otherwise clean Si(001)-2×1, calculated in a cell of four dimers, reaction H* + H* → H2(g) (recombinative desorption) at the two atoms of one dimer (Si-H and Si-H), 1.18 nm² cell | transition-state theory on rev-vdW-DF2//r²SCAN+rVV10 (remark: r2SCAN+rVV10 missed its lab check on barriers) | log10 of the rate constant of crossing the barrier in s⁻¹ (400 °C) -3.3 | log10 of the rate constant of crossing the barrier in s⁻¹ (600 °C) 0.5 | log10 of the rate constant of crossing the barrier in s⁻¹ (800 °C) 3.0 | log10 of the rate constant of crossing the barrier in s⁻¹ (1000 °C) 4.6
α-cristobalite SiO2(101) with 4.9 single silanols per nm², reaction O-Zr(NMe2)3* + H2O + H2O → O-Zr(NMe2)2(OH)* + HNMe2 + H2O (co-reactant's ligand exchange; following O-H* + Zr(NMe2)4 → O-Zr(NMe2)3* + HNMe2; the grafted Zr is bonded to one O and one OH of the surface), 1.63 nm² cell | transition-state theory on HSE06-D3(BJ)//r²SCAN+rVV10 (remark: r2SCAN+rVV10 missed its lab check on barriers; a barrierless path may exist; the products lie above the transition state) | log10 of the rate constant of crossing the barrier in s⁻¹ (from the adsorbed state, 100 °C) 10.6 | log10 of the rate constant of crossing the barrier in s⁻¹ (from the adsorbed state, 200 °C) 10.9 | log10 of the rate constant of crossing the barrier in s⁻¹ (from the adsorbed state, 300 °C) 11.2 | log10 of the rate constant of crossing the barrier in s⁻¹ (from the adsorbed state, 400 °C) 11.3
otherwise H-covered 4H-SiC(0001) with bilayer steps, reaction NH3(g) → NH2* + H* (dissociative adsorption; NH2 goes to the Si atom and H to the C atom) at an atom of a step's edge and a top atom bonded to it (bare C and bare Si), 2.62 nm² cell | transition-state theory on rev-vdW-DF2//r²SCAN+rVV10 (remark: r2SCAN+rVV10 missed its lab check on barriers) | log10 of the rate constant of crossing the barrier in s⁻¹ (from the adsorbed state, 1100 °C) 10.8 | log10 of the rate constant of crossing the barrier in s⁻¹ (from the adsorbed state, 1350 °C) 11.1 | log10 of the rate constant of crossing the barrier in s⁻¹ (from the adsorbed state, 1600 °C) 11.4
CaF$_{2}$(111) surface, ligand transfer F* + Si(CH3)4 → CH3* + SiF(CH3)3, which hands CH3 to a top Ca atom (originally bonded to 7 F), 1.52 nm² surface cell | transition-state theory on HSE06-D3(BJ)//r²SCAN+rVV10 (remark: r2SCAN+rVV10 missed its lab check on barriers; a lower path may exist) | log10 of the rate constant of crossing the barrier in s⁻¹ (from the adsorbed state, 150 °C) -17.1 | log10 of the rate constant of crossing the barrier in s⁻¹ (from the adsorbed state, 250 °C) -11.4 | log10 of the rate constant of crossing the barrier in s⁻¹ (from the adsorbed state, 350 °C) -7.4
H/Ge(110) surface, H-covered everywhere but the reaction site, reaction Br* + H* → HBr(g) (recombinative desorption) at two bonded surface atoms (Ge-Br and Ge-H), 1.36 nm² surface cell | transition-state theory on HSE06-D3(BJ)//r²SCAN+rVV10 with a CCSD(T) cluster correction (remark: r2SCAN+rVV10 missed its lab check on barriers; the products lie above the transition state) | log10 of the rate constant of crossing the barrier in s⁻¹ (300 °C) -5.2 | log10 of the rate constant of crossing the barrier in s⁻¹ (400 °C) -2.5 | log10 of the rate constant of crossing the barrier in s⁻¹ (500 °C) -0.4
β-Si$_{3}$N$_{4}$(0001) with 6.0 × 10¹⁴ NH$_{2}$/cm² and 6.0 × 10¹⁴ NH/cm², etch step (*N)2(*NH)Si(CH3) + HF(g) + H2O(g) → (*N)2(*NH)SiF + CH4(g) + H2O(g) (HF replacing CH3, with H2O as the proton's relay), 1.50 nm² surface cell | transition-state theory on HSE06-D3(BJ)//r²SCAN+rVV10 with a CCSD(T) cluster correction (remark: r2SCAN+rVV10 missed its lab check on barriers) | log10 of the rate constant of crossing the barrier in s⁻¹ (from the adsorbed state, 25 °C) -26.5 | log10 of the rate constant of crossing the barrier in s⁻¹ (from the adsorbed state, 250 °C) -9.8 | log10 of the rate constant of crossing the barrier in s⁻¹ (from the adsorbed state, 600 °C) -0.9
GaN (10$\bar{1}$0) surface, otherwise clean, reaction H* + H* → H2(g) (recombinative desorption) at two bonded surface atoms (Ga-H and N-H), 1.32 nm² surface cell | transition-state theory on ωB97M-V//r²SCAN+rVV10 (remark: r2SCAN+rVV10 missed its lab check on barriers) | log10 of the rate constant of crossing the barrier in s⁻¹ (700 °C) 0.1 | log10 of the rate constant of crossing the barrier in s⁻¹ (900 °C) 2.4 | log10 of the rate constant of crossing the barrier in s⁻¹ (1100 °C) 4.0
H-covered pseudomorphic Ge$_{0.875}$Sn$_{0.125}$(001)-2×1 with the in-plane lattice of Ge, film strain −1.9%, reaction H* + H* → H2(g) (recombinative desorption) at the two atoms of one dimer (Ge-H and Ge-H), 2.56 nm² surface cell | transition-state theory on HSE06-D3(BJ)//r²SCAN+rVV10 (remark: r2SCAN+rVV10 missed its lab check on barriers; one random arrangement of the alloy) | log10 of the rate constant of crossing the barrier in s⁻¹ (300 °C) -4.1 | log10 of the rate constant of crossing the barrier in s⁻¹ (400 °C) -1.4 | log10 of the rate constant of crossing the barrier in s⁻¹ (500 °C) 0.5
Ir(111) with its terrace covered by 3.9 Cl per nm², etch step *IrCl3 + *Cl → IrCl4(g) (the Ir is an adatom, and takes Cl from the terrace), 1.02 nm² surface cell | transition-state theory on rev-vdW-DF2//r²SCAN+rVV10 (remark: not checked against measurements; the products lie above the transition state) | log10 of the rate constant of crossing the barrier in s⁻¹ (25 °C) 5.6 | log10 of the rate constant of crossing the barrier in s⁻¹ (250 °C) 8.6 | log10 of the rate constant of crossing the barrier in s⁻¹ (600 °C) 10.1
clean Si(001)-2×1, with one Ga atom in the nearest like top site that isn't bonded to the site, reaction AsH3(g) → AsH2* + H* (dissociative adsorption) at the two atoms of one dimer (bare Si and bare Si), 2.36 nm² cell | transition-state theory on rev-vdW-DF2//r²SCAN+rVV10 (remark: r2SCAN+rVV10 missed its lab check on barriers) | log10 of the rate constant of crossing the barrier in s⁻¹ (from the adsorbed state, 800 °C) 10.5 | log10 of the rate constant of crossing the barrier in s⁻¹ (from the adsorbed state, 1000 °C) 10.9
HfF$_{4}$(100) with an extra HfF$_{4}$ formula unit, ligand transfer F* + AlCl(CH3)2 → Cl* + AlF(CH3)2, which hands Cl to the added Hf atom (originally bonded to 6 F), 1.52 nm² surface cell | transition-state theory on r²SCAN+rVV10 (remark: this method missed its lab check on barriers; a barrierless path may exist; a higher saddle may lie on the way; a lower path may exist; the products lie above the transition state) | log10 of the rate constant of crossing the barrier in s⁻¹ (from the adsorbed state, 150 °C) 8.3 | log10 of the rate constant of crossing the barrier in s⁻¹ (from the adsorbed state, 250 °C) 9.1 | log10 of the rate constant of crossing the barrier in s⁻¹ (from the adsorbed state, 350 °C) 9.7
hydroxylated α-Al$_{2}$O$_{3}$(0001) with 15.3 bridging OH/nm², reaction O-H* + (O)2AlMe* → (O)3Al* + CH4 (later ligand exchange; following O-H* + AlMe3 → O-AlMe2* + CH4 and then O-H* + O-AlMe2* → (O)2AlMe* + CH4; the grafted Al is bonded to one Al, two O and one OH of the surface), 1.37 nm² surface cell | transition-state theory on r²SCAN+rVV10 (remark: this method missed its lab check on barriers) | log10 of the rate constant of crossing the barrier in s⁻¹ (100 °C) -13.6 | log10 of the rate constant of crossing the barrier in s⁻¹ (200 °C) -8.2 | log10 of the rate constant of crossing the barrier in s⁻¹ (300 °C) -4.7 | log10 of the rate constant of crossing the barrier in s⁻¹ (400 °C) -2.2
H-covered Si(001)-2×1, with its top two layers of Ge, reaction H* + H* → H2(g) (recombinative desorption) with one atom from each of two neighbouring top atoms that aren't dimerised (GeH-H and GeH-H), 2.36 nm² surface cell | transition-state theory on RPBE//r²SCAN+rVV10 (remark: r2SCAN+rVV10 missed its lab check on barriers; a lower path may exist) | log10 of the rate constant of crossing the barrier in s⁻¹ (400 °C) 0.9 | log10 of the rate constant of crossing the barrier in s⁻¹ (600 °C) 4.0 | log10 of the rate constant of crossing the barrier in s⁻¹ (800 °C) 6.0 | log10 of the rate constant of crossing the barrier in s⁻¹ (1000 °C) 7.3
Mo(110) clean surface, reaction Ti(NMe2)4 → Ti(NMe2)3* + NMe2* (dissociative adsorption), 1.12 nm² surface cell | transition-state theory on r²SCAN+rVV10 (remark: this method missed its lab check on barriers) | log10 of the rate constant of crossing the barrier in s⁻¹ (from the adsorbed state, 100 °C) 6.2 | log10 of the rate constant of crossing the barrier in s⁻¹ (from the adsorbed state, 200 °C) 7.5 | log10 of the rate constant of crossing the barrier in s⁻¹ (from the adsorbed state, 300 °C) 8.3 | log10 of the rate constant of crossing the barrier in s⁻¹ (from the adsorbed state, 400 °C) 8.9
bare Si(001)-(2×1) surface, biaxial strain −1.5%, reaction In (second layer) + Si (top layer) → In (top layer) + Si (second layer) (direct exchange between the top two layers; the two bonded atoms swap places directly, with no adatom or vacancy to help), 2.29 nm² surface cell | transition-state theory on rev-vdW-DF2//r²SCAN+rVV10 (remark: not checked against measurements; the surface rearranged as it relaxed) | log10 of the rate constant of crossing the barrier in s⁻¹ (400 °C) 8.8 | log10 of the rate constant of crossing the barrier in s⁻¹ (600 °C) 9.9 | log10 of the rate constant of crossing the barrier in s⁻¹ (800 °C) 10.5 | log10 of the rate constant of crossing the barrier in s⁻¹ (1000 °C) 11.0
W(110) with 0.9 Cl per nm² on its terrace, etch step *WOCl2 + *Cl → WOCl3(g) (the W is an adatom, and takes Cl from the terrace), 1.13 nm² cell | transition-state theory on RPBE//r²SCAN+rVV10 (remark: not checked against measurements; a higher saddle may lie on the way; the products lie above the transition state) | log10 of the rate constant of crossing the barrier in s⁻¹ (25 °C) -7.4 | log10 of the rate constant of crossing the barrier in s⁻¹ (250 °C) 1.2 | log10 of the rate constant of crossing the barrier in s⁻¹ (600 °C) 5.8